First-principles data

We ran DFT (r2SCAN) on tetragonal MoRhPt [I4mm] and found that its NN Mo–Rh separation is 2.66 Å and its NN Pt–Pt separation is 2.74 Å.
When orthorhombic Ba6Cd2In [Fmmm] is calculated with DFT (r2SCAN), the NN Ba–In separation is 3.62 Å and the NN Ba–Cd separation is 3.63 Å.
We ran r²SCAN+rVV10 on monoclinic TlCa2AcSe4 [P2/m] and found that its NN Ca–Se separation is 2.94 Å, its NN Ac–Se separation is 3.10 Å and its NN Tl–Se separation is 3.17 Å.
When monoclinic RbBaCrS4 [P2_1/m] is calculated with r²SCAN+rVV10, the NN Cr–S separation is 2.10 Å, the NN Ba–S separation is 3.13 Å and the NN Rb–S separation is 3.38 Å.
We ran DFT (r2SCAN) on monoclinic HfMnAu6 [C2/m] and found that its NN Au–Au separation is 2.88 Å, its NN Mn–Au separation is 2.88 Å and its NN Hf–Au separation is 2.90 Å.
We ran DFT (r2SCAN) on SrSc2O4 [Fd-3m] and found that its NN Sc–O separation is 2.14 Å and its NN Sr–O separation is 2.33 Å.
When monoclinic Mn3Fe3(PO4)4 [P2_1] is calculated with r²SCAN+U, the NN P–O separation is 1.52 Å, the NN Fe–O separation is 1.99 Å and the NN Mn–O separation is 2.00 Å.
We ran DFT (r2SCAN) on orthorhombic NaTi2N3 [Cmcm] and found that its NN Ti–N separation is 1.86 Å and its NN Na–N separation is 2.24 Å.
When triclinic NaGdP2S6 [P-1] is calculated with DFT (r2SCAN), the NN P–S separation is 2.01 Å, the NN Gd–S separation is 2.81 Å and the NN Na–S separation is 2.85 Å.
We ran r²SCAN+rVV10 on AgIn4SnSe8 [R3m] and found that its NN Ag–Se separation is 2.60 Å, its NN In–Se separation is 2.63 Å and its NN Sn–Se separation is 2.73 Å.
When rhombohedral Pb2SeI2 [R-3m] is calculated with r²SCAN+rVV10, the NN Pb–Se separation is 3.09 Å and the NN Pb–I separation is 3.22 Å.
We ran DFT (r2SCAN) on LaAgBiO [P4/nmm] and found that its NN La–O separation is 2.39 Å, its NN Ag–Ag separation is 2.92 Å and its NN Ag–Bi separation is 2.94 Å.
When monoclinic Pd8InTe2 [C2/m] is calculated with DFT (r2SCAN), the NN Pd–Te separation is 2.61 Å and the NN Pd–In separation is 2.76 Å.
We ran r²SCAN+rVV10 on Rb3PrPm2S6 [C2/m] and found that its NN Pm–S separation is 2.84 Å, its NN Pr–S separation is 2.88 Å and its NN Rb–S separation is 3.31 Å.
We ran DFT (r2SCAN) on tetragonal Ti2N2F [I4/mmm] and found that its NN Ti–F separation is 1.98 Å and its NN Ti–N separation is 2.07 Å.
When rhombohedral K3WO3F3 [R3] is calculated with DFT (r2SCAN), the NN W–O separation is 1.77 Å, the NN W–F separation is 2.09 Å and the NN K–F separation is 2.56 Å.
When tetragonal GdTbO2Br2 [P4mm] is calculated with r²SCAN+rVV10, the NN Tb–O separation is 2.24 Å, the NN Gd–O separation is 2.26 Å, the NN Gd–Br separation is 3.17 Å and the NN Tb–Br separation is 3.17 Å.
When C12H14Cl2N2OSZn [P-1] is calculated with r²SCAN+rVV10, the NN H–C separation is 1.08 Å, the NN N–C separation is 1.33 Å, the NN O–S separation is 1.53 Å, the NN Zn–O separation is 2.10 Å and the NN Zn–Cl separation is 2.30 Å.
When orthorhombic La6AuZn2 [Fmmm] is calculated with DFT (r2SCAN), the NN La–Zn separation is 3.19 Å and the NN La–Au separation is 3.23 Å.
We ran r²SCAN+rVV10 on monoclinic C2H4LiN5O6 [C2/c] and found that its NN O–H separation is 0.97 Å, its NN O–N separation is 1.22 Å, its NN C–N separation is 1.33 Å and its NN Li–O separation is 2.01 Å.
We ran DFT (r2SCAN) on Sr3IrGa3 [C2/m] and found that its NN Ir–Ga separation is 2.51 Å, its NN Ga–Ga separation is 2.71 Å and its NN Sr–Ga separation is 3.22 Å.
We ran r²SCAN+U on monoclinic Li2MnSiO4 [Pc] and found that its NN Si–O separation is 1.64 Å, its NN Li–O separation is 1.92 Å and its NN Mn–O separation is 2.04 Å.
When triclinic C24H22Cl2CoN6O2 [P-1] is calculated with r²SCAN+rVV10, the NN H–Cl separation is 2.28 Å.
When double perovskite Sr2CrSbO6 [I4/m] is calculated with r²SCAN+U, the NN Sb–O separation is 1.97 Å, the NN Cr–O separation is 1.99 Å and the NN Sr–O separation is 2.60 Å.
When rhombohedral Cs4TlBr6 [R-3] is calculated with r²SCAN+rVV10, the NN Tl–Br separation is 2.79 Å and the NN Cs–Br separation is 3.51 Å.
We ran r²SCAN+rVV10 on triclinic KCu2TcBr8 [P-1] and found that its NN Cu–Br separation is 2.36 Å, its NN Tc–Br separation is 2.48 Å and its NN K–Br separation is 3.20 Å.
We ran r²SCAN+rVV10 on trigonal LiScTeSe [P3m1] and found that its NN Li–Se separation is 2.48 Å, its NN Sc–Se separation is 2.69 Å and its NN Li–Te separation is 2.75 Å.
We ran DFT (r2SCAN) on cubic La7Bi [Fm-3m] and found that its NN La–Bi separation is 3.64 Å and its NN La–La separation is 3.64 Å.
When rhombohedral SrIn12Bi6 [R-3] is calculated with r²SCAN+rVV10, the NN In–In separation is 3.02 Å, the NN In–Bi separation is 3.03 Å and the NN Sr–In separation is 3.47 Å.
We ran r²SCAN+rVV10 on rhombohedral SrLa6OsI12 [R-3] and found that its NN La–Os separation is 2.86 Å, its NN La–I separation is 3.25 Å and its NN Sr–I separation is 3.26 Å.
We ran DFT (r2SCAN) on tetragonal BaCu2Zn9 [I4_1/amd] and found that its NN Cu–Zn separation is 2.52 Å and its NN Ba–Zn separation is 3.36 Å.
When monoclinic BaSr2Y2Cu2PtO10 [Cm] is calculated with DFT (r2SCAN), the NN Cu–O separation is 1.91 Å, the NN Pt–O separation is 1.99 Å, the NN Y–O separation is 2.22 Å, the NN Sr–O separation is 2.40 Å and the NN Ba–O separation is 2.46 Å.